DFT results

Compound	Symmetry	Case	Method	Ionization energy [eV]	experiment
AgF4Li(001) surface	P2_1/c, #14	4.0 Å thick	PBE+D3(BJ)	8.4	-
ordered Ge0.4Si0.6(001) surface	C2/m, #12	hydrogen-terminated film, 5.3 Å thick	LDA	5.3	-
OSn	Pmn2_1, #31	freestanding sheet, 3 ML	LDA	5.2	OSn (P4/nmm): ionisation energy 4.65 eV (film, p-type, measured in air, photoelectron spectroscopy in air)
Bi2O2Se(100) surface	I4/mmm, #139	3.9 Å thick	PW91	5.0	Bi2O2Se (I4/mmm): ionisation energy 5.1 eV (n-type, valence band level)